According to r2SCAN+rVV10, Ge-doped polar orthorhombic Hf0.5Zr0.5O2 (Pca2₁) with Ge on 6.25% of cation sites (epitaxial constraint: polar phase (001), biaxial strain +3%, orientation of lowest energy for this phase, 1 SQS, Hf15Zr15Ge2O64) (remark: the best-oriented polar phase is strongly distorted) has a volume per cation of 34.75 Å³ and a mean in-plane stress (tensile positive) of 5.1 GPa.